First-principles data

When the reaction Al* + 3 F* + 3 H2O(g) → Al vacancy + Al(OH)3(g) + 3 HF(g) at a top Al atom (originally bonded to 3 F and 3 O) on fluorinated (0001)-oriented alpha-phase Al₂O₃, fluorine areal density 10.2×10¹⁴ cm⁻² (on a reconstructed surface, cell area 1.37 nm²) is calculated with r2SCAN+rVV10 (remark: this method missed its lab check on which materials etch; the surface has many rebuilt forms, and lower ones may exist), the energy of the overall reaction per atom removed is 6.25 eV.
We ran DFT-PBEsol on a single Re atom adsorbed on Si(111) with a monolayer of F (one atop each top-layer Si atom) (remark: the same calculation in r2SCAN+rVV10 missed its lab check on barriers; the adatom is metastable, as it's lower once it enters or rearranges the surface; it may sink or react before it hops; an idealized termination) and found that its hopping barrier along the easiest diffusion direction is 2.380 eV.